DFT results

Crystal & Method & Remark & Activation barrier from the adsorbed reactant [eV] \\
\hline
surface reaction CCCCO_ads → CCC_ads + CO_ads over Ru(10-11) & rev-vdW-DF2 & this method missed its lab check & 0.41 \\
the reaction NHN* → NH* + N* on Mo(110) & rev-vdW-DF2 & this method missed its lab check & 0.32 \\